Computed values

r2SCAN+rVV10 gives an MFM capacitor at V = 0 (film: Pca21 Hf0.5Zr0.5O2 (001), both electrodes: Pt (110)) (8 cation planes thick, ordered alloy, fcc Pt strained to fit the film, abrupt single-domain model, polarization counted from cubic fluorite, polarized from bottom to top, with one O vacancy in the outermost layer at the bottom interface, one per 79 Å², neutral cell, planes counted from the interface that the polarization points away from) (remark: not checked against measurements; the electrode is strained by up to 5.7%; an electrode reconstructed) a Fermi-level density of states of cation layer 3 of 0.00017 per eV per cation.